complex of one oxygen vacancy and 2 hydrogen atoms near the a-HfO2/a-SiO2 interface, 0.8 Å into the amorphous SiO2 from interface 1 / r²SCAN (remark: one site in one model; this method missed its lab check) / O-H bond length, charge state +2: 0.986 Å / harmonic wavenumber of the O-H stretching vibration for charge state +2: 3341 cm⁻¹ / anharmonic oxygen-hydrogen stretching wavenumber, charge +2: 3050 cm⁻¹ / harmonic O-D stretch wavenumber at charge state +2: 2432 cm⁻¹ / anharmonic O-D stretch wavenumber at charge state +2: 2280 cm⁻¹